DFT results

cadmium orthostannate (Pbam), vanadium-for-tin substitution, 1-in-4 replacement by GGA-PBEsol (remark: doubtful) -> calculated largest eigenvalue gap in the neighborhood of the Fermi level 0.915 eV
NbCo3Ni3Al (Amm2), Ga_Al, 1-in-4 replacement by HISS (remark: doubtful: the cells may be in different spin or electronic states, so their differences needn't come from the stated change) -> density of states within about 0.4 eV of the Fermi energy 0.289 states/eV per atom, spin polarisation in the vicinity of the Fermi level -5.01 %, net spin magnetization integrated over the cell 21.54 μ_B, maximum atom-resolved spin moment 2.149 μ_B
PdAg3 (Pmmn), (100) slab, 4.7-Å-thick slab by r²SCAN -> density of states within about 0.2 eV of the Fermi energy 0.342 states/eV per atom
Pb4SeTe3 (Pm), neutral Se-on-Te antisite (site 1 of 3), 32-atom cell, from the pure elements by HSE -> defect formation energy -0.17 eV
U2BiN2 (I4/mmm) by HISS -> calculated VBM–CBM gap 0.00 eV
Hf3Mn2Fe (P4/mmm) by SevenNet-l3i5 (machine-learned potential) -> E_f -0.24 eV per atom
CsSnFBr2 (P2_1/m), (010) slab, 6.6-Å-thick slab by GGA-PBEsol (remark: doubtful: the cells may differ in a second way, such as a distortion that only some of them made, so their differences needn't come from the stated change) -> ionisation energy 5.78 eV
RbMgBO3 (P2_13), neutral V_Mg, relative to the pure elements, supercell of 24 atoms by LAK (remark: doubtful: it includes the strain energy of another functional's geometry) -> defect formation energy 9.04 eV
IrPdCuGa (F-43m), Sn_Ga, 1-in-8 replacement by HSEsol -> density of states within about 0.4 eV of the Fermi energy 0.214 states/eV per atom
Ba6CaMg, (100) film, about 10 Å thick ({110} on the underlying tetragonal axes) by LDA -> WF 2.59 eV
GdAuSn (P6_3mc) by r²SCAN+SOC -> density of states within about 0.2 eV of the Fermi energy 0.160 states/eV per atom, maximum atom-resolved spin moment 6.803 μ_B, maximum absolute local orbital moment 0.003 μ_B
RbScS2 (R-3m), (11-20) slab, 9.5-Å-thick slab by GGA-PBEsol -> conduction band minimum below the vacuum level 2.63 eV
HfZrS2Te2, sheet by r²SCAN -> WF 5.04 eV
Zr3NbFe4P4 (Pm) by GGA-PBEsol -> E_f -1.16 eV per atom
Ba2Pb (Pnma), (001) slab, 15.9-Å-thick slab by r²SCAN -> surface formation energy 0.73 J/m2
TlSnBr3 (R3c), Cs substituting for Tl, 1 in 6 by HSE -> calculated largest eigenvalue gap in the neighborhood of the Fermi level 1.850 eV, calculated E_gap (HOMO-LUMO) 1.850 eV
ZrAg2In (P4mm), neutral In_Zr, 32 atoms per supercell by GGA-PBEsol -> density of states within about 0.4 eV of the Fermi energy 0.518 states/eV per atom
FeCoB2 (P2_1/c) by r²SCAN -> density of states within about 0.4 eV of the Fermi energy 0.507 states/eV per atom, spin polarisation in the vicinity of the Fermi level -47.65 %, maximum atom-resolved spin moment 1.395 μ_B
Ba2Pt3AuGa4 (P-4m2) by r²SCAN+SOC -> density of states within about 0.4 eV of the Fermi energy 0.515 states/eV per atom
rock-salt gallium(II) telluride (Fm-3m), Bi_Ga, 1-in-27 replacement by SG4 (remark: doubtful) -> density of states within about 0.4 eV of the Fermi energy 0.477 states/eV per atom
CaMg5Se6 (P31m) by GGA-PBEsol -> reciprocal of the direction-averaged inverse hole effective mass 0.581 mₑ
CdHg4Zn3Te8 (Cm), Au substituting for Hg (site 1 of 4), 1 in 12 by optPBE-vdW (remark: doubtful: it includes the strain energy of another functional's geometry) -> energy of substitution 0.40 eV
TiTaGe (P31m), neutral V_Ti, 27 atoms per supercell by HSE -> density of states within about 0.4 eV of the Fermi energy 0.306 states/eV per atom
LaRu2GeP (I4mm), neutral V_Ru, relative to the pure elements, supercell of 25 atoms by rev-vdW-DF2 (remark: doubtful: it includes the strain energy of another functional's geometry) -> defect formation energy 1.39 eV